Computed values

According to r²SCAN, LaIrAl2 (space group R-3m) has a principal EFG component V_zz at the La site of -3.21 ×10²¹ V/m², a La quadrupolar asymmetry parameter η_Q of 0.00, an abs(C_Q) for La of 16.0 MHz, a highest ν_NQR(La) of 3.42 MHz, a principal EFG component V_zz at the Al site of 3.05 ×10²¹ V/m² and an Al quadrupolar asymmetry parameter η_Q of 0.00.
According to r²SCAN + spin-orbit coupling, phosphorus oxynitride (space group P1) has a valence-band spin splitting Δ_v of 0.00 meV and a conduction-band spin splitting Δ_c of 0.00 meV.
At the r²SCAN level, TiV5Ir2 (space group P-4m2) shows an intensity reflection coefficient at 450 nm of 62 %, an intensity reflection coefficient at 550 nm of 64 %, an intensity reflection coefficient at 633 nm of 68 % and an intensity reflection coefficient at 650 nm of 68 %.
According to HSE, MgCo2Mn2O8 (space group Imm2) has a theoretical lowest direct bandgap of 3.30 eV.
At the HSE level, NaLi2GdBi2 (space group P-3m1) shows a theoretical lowest direct bandgap of 0.38 eV.
According to r²SCAN, PdAuIn4 (space group P4/mmm) has an intensity reflection coefficient at 450 nm of 76 %, an intensity reflection coefficient at 550 nm of 61 %, an intensity reflection coefficient at 633 nm of 59 % and an intensity reflection coefficient at 650 nm of 60 %.
At the r²SCAN level, HfTi4In3 (space group P4/mmm) shows a 5d orbital population per Hf atom (occupied states) of 3.2, a Hf 5d-band center vs. E_F (occupied states) of -1.57 eV, a 3d orbital population per Ti atom (occupied states) of 2.9, a Ti 3d-band center vs. E_F (occupied states) of -1.22 eV, a 5s orbital population per In atom (occupied states) of 1.1 and an In 5s-band center vs. E_F (occupied states) of -6.26 eV.
According to r²SCAN+rVV10, CuSnH2F8 (space group P-1) has a density-of-states mass of conduction electrons of 7.8 m_0, an effective density of states in the conduction band at 300 K of 5.5e+20 cm⁻³, a separation between the lowest conduction band and the next one of the same spin of 2.31 eV, a ΔE from CBM to opposite-spin CBM of 2.35 eV, a hole mass of 41 m_0 and a hole DOS effective mass of 19 m_0.
At the r²SCAN level, La2Au3Ga6 (space group P-62m) shows a real part of the dielectric constant at a wavelength of 633 nm of 1.1 and an imaginary part of the dielectric function at 633 nm of 22.
At the r²SCAN level, KHg (space group P-1) shows a mean Bader basin volume V_Bader of K of 26.3 Å3 and a mean Bader basin volume V_Bader of Hg of 48.5 Å3.
At the r²SCAN level, HfNbMoIr (space group F-43m) shows an interband part of Im ε(ω) at a photon energy of 0.5 eV of 34, an interband part of Im ε(ω) at a photon energy of 0.75 eV of 35, an interband part of Im ε(ω) at a photon energy of 1 eV of 45, an interband part of Im ε(ω) at a photon energy of 1.25 eV of 34, an interband part of Im ε(ω) at a photon energy of 1.5 eV of 34 and an interband part of Im ε(ω) at a photon energy of 2 eV of 30.
At the r²SCAN+rVV10 level, C11H16O5 (space group P-1) shows a mean Bader basin volume V_Bader of C of 7.3 Å3, a mean Bader basin volume V_Bader of H of 5.8 Å3 and a mean Bader basin volume V_Bader of O of 17.4 Å3.